Calculated properties

PET-OMat-S (machine-learned potential) gives AgInVF6 (F-43m) an elastic constant C11 of 52.84 GPa, an elastic constant C12 of 28.69 GPa and an elastic constant C44 of -3.45 GPa.

DFT-PBEsol gives Fe2Ru9Cu (P4/mmm) a volume of 12.7 Å³/atom.

LAK gives Hf2Ti2Al3 (P6/mmm) (+1.5% uniaxial strain along [1-100]) a density of states within about 0.2 eV of the Fermi level of 0.401 states/eV per atom.

rev-vdW-DF2 predicts that C26H20N2O4Te4 (C2/c) has a mean electron mass of 2.02 m_e.

HSE12s+SOC predicts that LuIrAl (P-62m) (-2.4% biaxial strain in the (0001) plane) has a volume of 18.1 Å³/atom.

DFT (r2SCAN) gives GeMn3NiO7 (P63) a net moment of 1.25 μB/atom.

Stillinger-Weber (force field) gives Cd3HgS4 (R3m) (+3% biaxial strain in the (11-20) plane) an energy relative to the unstrained cell of 17.44 meV/atom and a mean in-plane stress, positive in tension of 3.628 GPa.

AM05 gives Rh5Al3 (Cmmm) (+1% biaxial strain in the (001) plane) a density of states within about 0.2 eV of the Fermi level of 0.675 states/eV per atom.

hybrid DFT (HSE06) predicts that NiPd2CuSn4 (C2/m) (-2.4% uniaxial strain along [001]) has a theoretical band gap of 0.00 eV.

SevenNet-l3i5 (machine-learned potential) predicts that AgCu2HfSe4 (I-42m) has a shear modulus (Hill average) of 12.65 GPa, a Young's modulus (Hill average) of 35.24 GPa, an elastic constant C11 of 62.06 GPa, an elastic constant C12 of 47.25 GPa, an elastic constant C13 of 50.89 GPa and an elastic constant C33 of 73.19 GPa.

r²SCANh gives Cd2Sn2AsSb3 (C2) (-2.25% biaxial strain in the (100) plane, other dimensions held) a theoretical band gap of 0.47 eV.

PET-OMat-S (machine-learned potential) predicts that Cu2GaAlSe4 (Aem2) has a transverse speed of sound in a polycrystal of 2.272 km/s and an elastic Debye temperature of 267.9 K.

hybrid DFT (HSE06) predicts that CoPtCuAl3 (Pmm2) has a density of states within about 0.2 eV of the Fermi level of 0.256 states/eV per atom, a spin polarisation near the Fermi level of -4.69 % and a largest spin moment on one atom of 2.062 μB.

MACE-MPA-0 (machine-learned potential) gives Cd2Hg3S2Se3 (Cm) (-1.2% biaxial strain in the (100) plane) a volume of 28.8 Å³/atom.

DFT (r2SCAN) gives InGaZnO4 (R3m) (-1.5% biaxial strain in the (11-20) plane) an energy relative to the unstrained cell of 4.257 meV/atom and a mean in-plane stress, positive in tension of -3.712 GPa.

DFT-PBEsol predicts that RbZn2Br5 (C2) has a volume of 31.9 Å³/atom.

evGW@r²SCAN predicts that AgCd2InSe4 (I-42m) has a theoretical band gap of 1.02 eV.

PET-OMAD-S (machine-learned potential) predicts that Nb2WSi3C6 (P3m1) has an energy of formation of 0.07 eV/atom.

DFT-PBEsol predicts that IrZn2Ge (P63/mmc) has a density of states within about 0.2 eV of the Fermi level of 0.195 states/eV per atom.

r²SCAN+D3(BJ) gives C11H12FIN4O3 (P1) a hole mass (harmonic mean over directions) of 2.417 m_e.

DFT (r2SCAN) gives Ga2Al3BAs6 (Cm) (+2.4% biaxial strain in the (010) plane) a mean electron mass of 0.15 m_e.

DFT (r2SCAN) gives Fe4CoSi2 (R-3m) a density of states within about 0.2 eV of the Fermi level of 0.398 states/eV per atom, a spin polarisation near the Fermi level of 15.97 % and a largest spin moment on one atom of 2.514 μB.

DFT-PBEsol gives Au2ZnSiSeTe3 (P1) an energy of formation of -0.05 eV/atom.

DFT-PBEsol predicts that lanthanum yttrium oxide (R-3) (+0.75% biaxial strain in the (11-20) plane) (remark: doubtful) has a hole mass (harmonic mean over directions) of 1.468 m_e.